Simulation summary

crystal, space group, system, functional, remark, result
Si4GeSn3, Cm, -3% uniaxial strain along [100], SevenNet-l3i5 (machine-learned potential), -, elastic strain energy 5.350 meV/atom; longitudinal stress in uniaxial tension (+) or compression (−) -2.187 GPa
MgCdZnTe3, Cm, -, r2SCAN, -, average electron effective mass 0.14 m₀
titanium indium nitride (TiIn4N5), I-4m2, -, PBEsol, -, bulk modulus 144 GPa
lutetium tantalum sulfide (LuTaS4), C2/c, "+1.5% uniaxial strain along [001], other dimensions held", PBEsol, -, elastic strain energy 2.360 meV/atom; longitudinal stress in uniaxial tension (+) or compression (−) 2.464 GPa
tantalum niobium carbide (Ta5NbC6), P-62m, -, PBEsol, -, elastic modulus C33 546.0 GPa; elastic modulus C44 143.6 GPa; highest Gamma-point phonon wavenumber of the calculated cell 818.2 1/cm; VRH Poisson's ratio 0.364; longitudinal acoustic velocity (polycrystalline average) 5.587 km/s; aggregate shear-wave velocity V_S 2.586 km/s
In2GaAsSb2, I-4m2, -, r2SCAN, -, lattice parameter along the a axis 4.427 angstrom; cell parameter along the c axis 18.86 angstrom; crystallographic density D_x 5.551 g/cm3; average nearest-neighbor distance 2.672 angstrom
rubidium zinc antimonide (RbZnSb), P6_3/mmc, -, LDA, doubtful: the gap is so narrow that the bands may be inverted, reciprocal of the direction-averaged inverse hole effective mass 0.041 m₀
V3Mn2Fe, P4/mmm, -, r2SCAN, doubtful, formation enthalpy -0.18 eV atom⁻¹
tantalum molybdenum gallium carbide (Ta3MoGa2C2), P3m1, -, MACE-MPA-0 (machine-learned potential), -, elastic modulus C44 118.7 GPa; VRH Poisson's ratio 0.264; longitudinal acoustic velocity (polycrystalline average) 5.146 km/s; aggregate shear-wave velocity V_S 2.916 km/s; Debye characteristic temperature from elastic data 399.1 K
gallium aluminum antimonide (Ga2AlSb3), P6_3mc, -, HSE06, -, atomic volume 29.1 A^3/atom
Ba3BrCl5, Amm2, -, PBEsol, -, atomic volume 29.1 A^3/atom
barium tin sulfide (BaSnS3), R-3c, -, PBEsol+D3, without LO-TO splitting, maximum zone-center phonon frequency (no LO-TO splitting) 341 1/cm
Cu2ZnIn2Se3S2, Cm, -, HSE06, -, average electron effective mass 0.12 m₀
Y2PtAu, Amm2, -, r2SCAN, -, formation enthalpy -1.17 eV atom⁻¹
magnesium zinc selenide (MgZnSe2), P3m1, -2% uniaxial strain along [0001], r2SCAN, -, elastic strain energy 2.506 meV/atom; longitudinal stress in uniaxial tension (+) or compression (−) -1.562 GPa
indium lutetium aluminum selenide (In2LuAlSe6), R3, -, MACE-MPA-0+D3(BJ) (machine-learned potential), -, elastic modulus C44 21.18 GPa; highest Gamma-point phonon wavenumber of the calculated cell 264.1 1/cm; VRH Poisson's ratio 0.350; longitudinal acoustic velocity (polycrystalline average) 3.841 km/s; aggregate shear-wave velocity V_S 1.846 km/s; Debye characteristic temperature from elastic data 213.9 K
TiNi5, Cmmm, -1% uniaxial strain along [001], MACE-MPA-0 (machine-learned potential), without LO-TO splitting, maximum zone-center phonon frequency (no LO-TO splitting) 260 1/cm
Li4SrSb2, R-3m, -, HSE06, -, calculated band gap 1.15 eV
intermetallic Zn3Al, Cmmm, -, AM05, doubtful, DOS near E_F (about ±0.2 eV) 0.256 states/eV per atom
ZrNb3C2P2, P3m1, -, PBEsol, -, formation enthalpy -0.99 eV atom⁻¹
TaW3CN3, Pmm2, -, r2SCAN-L, -, atomic volume 10.5 A^3/atom
magnesium cadmium mercury telluride (MgCd2HgTe4), Pm, -, BEEF-vdW, -, reciprocal of the direction-averaged inverse hole effective mass 0.137 m₀; VRH shear modulus G 11.96 GPa; Young's modulus E in the Hill approximation 31.86 GPa; VRH Poisson's ratio 0.332; longitudinal acoustic velocity (polycrystalline average) 2.968 km/s
intermetallic Ca2PdAu, Fm-3m, +0.5% biaxial strain in the (110) plane, PET-OMat-S (machine-learned potential), without LO-TO splitting, maximum zone-center phonon frequency (no LO-TO splitting) 202 1/cm
Nb2Zr4B3C, C2, -, PET-OMAD-S (machine-learned potential), -, formation enthalpy -0.47 eV atom⁻¹